DFT results

- (001)-oriented RhTi₂ surface (I4/mmm, no. 139), d_slab = 4.8 Å: vdW-DF-C09 density of states within about 0.2 eV of the Fermi level 1.582 states/eV per atom
- (11-20)-oriented GaNiPdBa surface (R3m, no. 160), d_slab = 6.4 Å: HSE06 density of states within about 0.2 eV of the Fermi level 0.398 states/eV per atom
- Pd2Au3In2 (C2/m): vdW-DF3-opt2 density of states within about 0.2 eV of the Fermi level 0.306 states/eV per atom
- TiCrC (R3m): WC density of states within about 0.2 eV of the Fermi level 0.870 states/eV per atom, mean Fermi velocity 2.285 10⁵ m/s
- (001)-oriented Pd₅Pt₂ surface (C2/m, no. 12), d_slab = 18.2 Å: HSE12s density of states within about 0.2 eV of the Fermi level 1.114 states/eV per atom
- Co2Ni7, (11-20) film, about 8 Å thick ({211} on the underlying cubic axes), with Fe for the outermost Ni: HSE06 density of states within about 0.2 eV of the Fermi level 0.210 states/eV per atom, spin polarisation near the Fermi level 6.64 %, largest spin moment on one atom 3.336 μB
- (010)-oriented monoclinic wolframite-type copper(II) tungstate surface (P2/c, no. 13), d_slab = 5.5 Å: PBEsol (remark: not the ground state) density of states within about 0.2 eV of the Fermi level 0.238 states/eV per atom, spin polarisation near the Fermi level -32.36 %, largest spin moment on one atom 0.562 μB
- MgFeRhPt (F-43m), (110) surface, 8.6 Å film: HSE06 density of states within about 0.2 eV of the Fermi level 0.308 states/eV per atom, spin polarisation near the Fermi level -44.82 %, largest spin moment on one atom 3.702 μB